{"formula": "Ta2PdS6", "sg": "C2/m", "case": "sheet, 1 layer", "xc": "PBE+D3(BJ)", "remark": "doubtful: the k-mesh, or the interpolation on it, may be too coarse", "electronic density of states near the Fermi level (within about 0.2 eV) [states/eV per atom]": 0.153}
{"formula": "rhombohedral tin germanide (SnGe3)", "sg": "R3m", "xc": "r2SCAN+rVV10", "electronic density of states near the Fermi level (within about 0.2 eV) [states/eV per atom]": 0.049}